DFT results

PBEsol ΔSCF on r2SCAN+rVV10 geometries run on (101) surface of α-cristobalite SiO2 with a single-silanol density of 4.9 nm⁻², C atom (bonded to H, O and 2 C) of intact adsorbed InMe2(OiPr), θ = 0.61 nm⁻² (remark: its lab check passed, but had no case like this; at best metastable, as a reacted form is lower) finished: C 1s core-level binding energy (CLBE, from the surface's pre-adsorption vacuum level, aligned to one measured peak) = 291.83 eV
DFT-r2SCAN run on titanium disilicide (space group Cmcm, #63), V_Ti–S complex, S coordinated by 8 Si finished: S vibrational energy ħω (lowest of three modes, frozen host lattice) = 27 meV, second-lowest of the three local vibrational mode energies of S (host atoms fixed) = 27 meV, highest vibrational mode energy ħω of S (host atoms fixed) = 43 meV
DD-r2SCAN run on m-hafnium(IV) oxide, Sr_Hf-S_O, lowest-energy configuration for each charge state (remark: not checked against measurements) finished: lowest principal value of the defect elastic dipole, q = -2, Fermi energy at the valence-band maximum (expansion positive) = 10.6 eV, second-largest principal value of the elastic dipole tensor Pij at q = -2 with the Fermi level at the valence band edge (positive sign for expansion) = 30.4 eV, largest principal value of the elastic dipole tensor in charge state -2 with the Fermi level at the VBM (positive for lattice expansion) = 41.9 eV
HSE06 on r2SCAN+rVV10 geometries run on polar orthorhombic (Pca21) ZrO2 with Mg on 6.25% of the cation sites and compensating vacancies on 3.12% of the O sites, clamped to the polar phase's (111) plane at +2% biaxial strain, in its own lowest orientation, one quasi-random Zr30Mg2O62 cell (remark: not checked against measurements; the best-oriented polar phase is strongly distorted) finished: energy with respect to the monoclinic-phase film = -16.5 meV per formula unit